With a collision-limit estimate on PBE0-D3(BJ), we obtain for the gas-phase reaction SnCl4(NH3) → SnCl4 + NH3 (remark: not checked against measurements) a log10 of an upper bound on the high-pressure rate constant in s⁻¹ at 200 °C of 10.1, a log10 of an upper bound on the high-pressure rate constant in s⁻¹ at 300 °C of 11.3 and a log10 of an upper bound on the high-pressure rate constant in s⁻¹ at 400 °C of 12.1.

Calculations on the gas-phase reaction MoO2(Me-amd)2 → MoO(Me-amd)2 + O (Me-amd: N,N'-dimethylacetamidinato) with a collision-limit estimate on PBE0-D3(BJ) (remark: not checked against measurements) yield a log10 of an upper bound on the high-pressure rate constant in s⁻¹ at 200 °C of -36.0, a log10 of an upper bound on the high-pressure rate constant in s⁻¹ at 300 °C of -26.8 and a log10 of an upper bound on the high-pressure rate constant in s⁻¹ at 400 °C of -20.3.

Calculations on the gas-phase reaction WCl(NMe2)5 → W(NMe2)5 + Cl with a collision-limit estimate on r2SCAN-D4//PBE0-D3(BJ) (remark: not checked against measurements; the functionals disagree widely) yield a log10 of an upper bound on the high-pressure rate constant in s⁻¹ at 200 °C of -24.4, a log10 of an upper bound on the high-pressure rate constant in s⁻¹ at 300 °C of -17.2 and a log10 of an upper bound on the high-pressure rate constant in s⁻¹ at 400 °C of -12.1.

Calculations on the gas-phase reaction Zr(SiH3)(NMe2)3 → Zr(SiH3)(NMe2)2 + NMe2 with a collision-limit estimate on CCSD(T)//PBE0-D3(BJ) (remark: not checked against measurements) yield a log10 of an upper bound on the high-pressure rate constant in s⁻¹ at 200 °C of -23.5, a log10 of an upper bound on the high-pressure rate constant in s⁻¹ at 300 °C of -15.8 and a log10 of an upper bound on the high-pressure rate constant in s⁻¹ at 400 °C of -10.4.

Calculations on the gas-phase reaction MoI3 → MoI2 + I with a collision-limit estimate on ωB97M(2)//PBE0-D3(BJ) (remark: not checked against measurements) yield a log10 of an upper bound on the high-pressure rate constant in s⁻¹ at 200 °C of -11.4, a log10 of an upper bound on the high-pressure rate constant in s⁻¹ at 300 °C of -6.4 and a log10 of an upper bound on the high-pressure rate constant in s⁻¹ at 400 °C of -2.9.

Calculations on the gas-phase reaction MoCl5(NCMe) → MoCl5 + MeCN (NCMe: acetonitrile) with a collision-limit estimate on PBE0-D3(BJ) (remark: not checked against measurements) yield a log10 of an upper bound on the high-pressure rate constant in s⁻¹ at 200 °C of 11.0, a log10 of an upper bound on the high-pressure rate constant in s⁻¹ at 300 °C of 12.2 and a log10 of an upper bound on the high-pressure rate constant in s⁻¹ at 400 °C of 13.0.

Calculations on the gas-phase reaction Rh(acac)(chd) → Rh(acac) + chd (acac: acetylacetonato, chd: 1,3-cyclohexadiene) with a collision-limit estimate on r2SCAN-D4//PBE0-D3(BJ) (remark: not checked against measurements; a ground state's spin is unsure) yield a log10 of an upper bound on the high-pressure rate constant in s⁻¹ at 200 °C of -16.6, a log10 of an upper bound on the high-pressure rate constant in s⁻¹ at 300 °C of -10.1 and a log10 of an upper bound on the high-pressure rate constant in s⁻¹ at 400 °C of -5.6.

With a collision-limit estimate on PBE0-D3(BJ), we obtain for the gas-phase reaction NbCl5(NMe3) → NbCl5 + NMe3 (remark: not checked against measurements) a log10 of an upper bound on the high-pressure rate constant in s⁻¹ at 200 °C of 10.0, a log10 of an upper bound on the high-pressure rate constant in s⁻¹ at 300 °C of 11.5 and a log10 of an upper bound on the high-pressure rate constant in s⁻¹ at 400 °C of 12.6.